r²SCAN run on ZrVNi₄Ga₂ (P4/mmm) finished: N(E) within ~0.4 eV of E_F = 0.687 states/eV per atom, energy relative to the composition-weighted average of VNi₂Ga and ZrNi₂Ga in their Fm-3m forms = -0.546 meV atom⁻¹
GGA-PBEsol run on FeCo₂₃Ni₆Cu₆ (P31m) finished: N(E) within ~0.4 eV of E_F = 0.943 states/eV per atom, spin polarisation in the vicinity of the Fermi level = -53.51 %, highest spin magnetic moment among all atomic sites = 2.424 Bohr magnetons
r²SCAN run on Pd₂Te₃ (R-3) finished: N(E) within ~0.4 eV of E_F = 0.491 states/eV per atom
r2SCAN+SOC run on Ca₃Ru₄Ge₄ (I-43m), Zn incorporated on the Ge sublattice (Zn_Ge), 1 out of 12 finished: N(E) within ~0.4 eV of E_F = 0.526 states/eV per atom
r²SCAN run on V₃Mo (Fm-3m), neutral Mo vacancy (Vac_Mo), simulation box of 32 atoms finished: N(E) within ~0.4 eV of E_F = 1.335 states/eV per atom
r2SCAN+SOC run on MgTiPdIn (P4mm) finished: N(E) within ~0.4 eV of E_F = 0.728 states/eV per atom
r²SCAN run on FeIn₂O₄ (I4₁/amd), neutral Fe-on-In antisite (Fe_In), simulation box of 28 atoms (remark: doubtful) finished: N(E) within ~0.4 eV of E_F = 0.250 states/eV per atom
r²SCAN run on Fe₆Co₄PtNi (Amm2), Al incorporated on the Co sublattice (Al_Co) (next to 5 Co, 8 Fe and 1 Ni), 1 out of 12 finished: N(E) within ~0.4 eV of E_F = 0.650 states/eV per atom, spin polarisation in the vicinity of the Fermi level = -58.18 %, total spin moment per cell = 73.88 Bohr magnetons, highest spin magnetic moment among all atomic sites = 2.976 Bohr magnetons